Calculated properties

Task: estimate the r2SCAN+D3(BJ) result for O1-NiO2 (shear strain of +1.5% between the [11-20] and [0001] directions).
Answer: lowest Γ-point phonon frequency excluding acoustic modes (imaginary reported as negative) 532.2 cm-1

Task: estimate the CHGNet 0.3.0+D3(BJ) (machine-learned potential) result for LaF2Cl in R-3m (remark: without LO-TO splitting).
Answer: highest optical phonon frequency at Γ 326 cm-1

Q: What does DFT-PBEsol give for S1 Sc1 Se1 Tl1 in P-6m2?
A: The C13 is 33.91 GPa, the C33 is 104.4 GPa, the C44 is 29.66 GPa, the Poisson's ratio (Voigt–Reuss–Hill average) is 0.263, the speed of sound (longitudinal, polycrystalline) is 3.823 km/s and the polycrystalline shear wave velocity is 2.167 km/s.

Task: estimate the DFT-r2SCAN result for Ag1 Lu1 O1 in P4/nmm.
Answer: DOS near E_F (about ±0.2 eV) 0.151 states/eV per atom

Q: What does PET-OMAD-S (machine-learned potential) give for As1 Ga4 P1 Sb2 in I-4 (ε_[100] = +1%, uniaxial) (remark: without LO-TO splitting)?
A: The highest optical phonon frequency at Γ is 336 cm-1.

Task: estimate the PET-OMat-S (machine-learned potential) result for Ca3MgCu2 in P4/mmm.
Answer: Voigt–Reuss–Hill shear modulus 15.52 GPa, polycrystalline Young's modulus (Hill) 39.83 GPa, C11 50.36 GPa, C12 21.21 GPa, C13 23.34 GPa and C33 40.30 GPa

Q: What does DFT-PBEsol give for Br2 Cl1 Cs4 F4 I1 in Amm2?
A: The bulk modulus is 18 GPa.

Q: What does PET-OMat-S (machine-learned potential) give for MnP-type WP ((010) biaxial strain, ε = +2%)?
A: The lowest Γ-point phonon frequency excluding acoustic modes (imaginary reported as negative) is 101.3 cm-1.

Q: What does DFT (LDA) give for S3 Sn1 Sr1 in R-3c (remark: doubtful: it includes the strain energy of another functional's geometry)?
A: The formation energy per atom is -1.11 eV per atom.

Q: What does TM give for Al1 N2 Sc1 in C2/m (ε_[100] = +1%, uniaxial)?
A: The mean atomic volume is 10.0 Å3/atom.

Q: What does DFT-HSE06 give for As1 Zr2 in I4/mmm?
A: The formation energy per atom is -1.04 eV per atom.

Q: What does DFT (LDA) give for Ag2 Au1 Zn1 in C2/m?
A: The mean atomic volume is 15.5 Å3/atom.